Calculated properties

alpha-GeTe(112̄0) (10.6-Å-thick slab) was studied in PET-OMAD-S (machine-learned potential), where its surface energy σ equals 0.5 J/m².
Mo₃B₂(100) in P4/mbm (12.0-Å-thick slab) was studied in MACE-MPA-0 (machine-learned potential), where its surface energy σ equals 3.1 J/m².
Within MACE-MPA-0 (machine-learned potential), alpha-quartz SiO₂(0001) (5.5-Å-thick slab) is found to have a surface energy σ of 2.2 J/m². As measured, SiO2 (quartz, P3121) has a mean surface energy of 0.78 J/m² (powder).
Within PBE, ordered PtGe₀.₅Si₀.₅(010) in P2₁/m (3.7-Å-thick slab) is found to have a surface energy σ of 0.9 J/m².